Q: What does r2SCAN+rVV10 give for tetragonal AgYTe2 (001) grown on cubic C (100)?
A: The ideal work of separation (W_sep) is 1.09 J/m^2, the minimum distance across the interface d_min is 2.23 Å and the interface dipole potential step ΔV is -1.02 eV.

Task: estimate the r2SCAN+rVV10 result for monoclinic GeS2 (001) grown on trigonal La2O3 (0001).
Answer: ideal work of separation (W_sep) 0.44 J/m^2, minimum distance across the interface d_min 1.86 Å and interface dipole potential step ΔV 0.44 eV

Q: What does r2SCAN+rVV10 give for Sb (0001) bonded to Ta-terminated tungsten carbide-structured TaN (0001)?
A: The separation work is 2.11 J/m^2, the W_adh (upper limit 2 × metal surface energy) is 0.60 J/m^2, the θ_c is 0 degrees and the interlayer distance at the interface is 2.41 Å.

Q: What does r2SCAN+rVV10 give for cubic Cs2TeBr6 (100) grown on spinel MgSc2S4 (100)?
A: The ideal work of separation (W_sep) is 0.79 J/m^2, the minimum distance across the interface d_min is 2.53 Å and the interface dipole potential step ΔV is -2.23 eV.

Task: estimate the r2SCAN+rVV10 result for Fm-3m Cu(111) on P63/mmc Ti2AlN(0001).
Answer: ideal work of separation (W_sep) 4.31 J/m^2, minimum distance across the interface d_min 2.46 Å and Φ(Cu) − Φ(Ti2AlN) -0.05 eV

Q: What does r2SCAN+rVV10 give for Cu (111) bonded to tetragonal zirconia-structured HfO2 (001) (remark: this method failed a lab check: a work of adhesion's change between two substrates)?
A: The separation work is 0.85 J/m^2, the W_adh (upper limit 2 × metal surface energy) is 0.85 J/m^2 and the θ_c is 123 degrees.

Task: estimate the r2SCAN+rVV10 result for fcc Ni (111) grown on hexagonal TaSi2 (0001).
Answer: ideal work of separation (W_sep) 5.04 J/m^2, minimum distance across the interface d_min 2.27 Å and Φ(Ni) − Φ(TaSi2) 0.87 eV

Task: estimate the r2SCAN+rVV10 result for monoclinic NbSe3 (10-1) grown on orthorhombic CuSbS2 (001) (remark: this method failed a lab check: work of separation).
Answer: ideal work of separation (W_sep) 0.33 J/m^2

Q: What does r2SCAN+rVV10 give for bcc Cr (100) grown on cubic InSb (100) (remark: this method failed a lab check: work of separation)?
A: The ideal work of separation (W_sep) is 1.98 J/m^2.

Task: estimate the r2SCAN+rVV10 result for I-42d CuAlTe2(001) on P-3m1 HfS2(0001).
Answer: ideal work of separation (W_sep) 0.14 J/m^2, minimum distance across the interface d_min 3.56 Å and interface dipole potential step ΔV -0.09 eV

Task: estimate the r2SCAN+rVV10 result for rhombohedral CaPtF6 (01-12) grown on 1:2 ordered perovskite Ba3MgNb2O9 (0001).
Answer: ideal work of separation (W_sep) 0.67 J/m^2, minimum distance across the interface d_min 2.12 Å and interface dipole potential step ΔV 1.34 eV

Q: What does r2SCAN+rVV10 give for tetragonal AlGaAs2 (100) [zincblende (110)] grown on cubic Ge (110)?
A: The ideal work of adhesion is 2.14 J/m^2, the closest atomic contact across the interface is 2.47 Å and the interfacial dipole shift is -0.29 eV.

Q: What does r2SCAN+rVV10 give for Fdd2 Au2O3(010) on F-43m ZnS(110)?
A: The ideal work of separation (W_sep) is 2.41 J/m^2, the minimum distance across the interface d_min is 1.97 Å and the interface dipole potential step ΔV is 0.30 eV.

Task: estimate the r2SCAN+rVV10 result for α-Pt2Si (101) grown on L10 MnPt (110).
Answer: ideal work of separation (W_sep) 3.01 J/m^2, minimum distance across the interface d_min 2.49 Å and Φ(Pt2Si) − Φ(MnPt) 0.61 eV

Task: estimate the r2SCAN+rVV10 result for P-3m1 Rb2PtC2(10-10) on I-42d CdGeAs2(100).
Answer: ideal work of separation (W_sep) 0.50 J/m^2, minimum distance across the interface d_min 2.64 Å and interface dipole potential step ΔV -2.89 eV

Q: What does r2SCAN+rVV10 give for rhombohedral PtTe (0001) grown on tetragonal ZrO2 (001) (remark: this method failed a lab check: work of separation)?
A: The ideal work of separation (W_sep) is 0.41 J/m^2.